Computed values

| crystal | case | method | remark | segregation energy from a substitutional site in bulk Ir (negative if bound) [eV] |
|---|---|---|---|---|
| molybdenum at the Σ5 (310)[001] symmetric tilt grain boundary in fcc iridium | substituting on the most compressed Ir site, one solute atom per 0.94 nm² | r²SCAN | this method missed its lab check | -0.28 |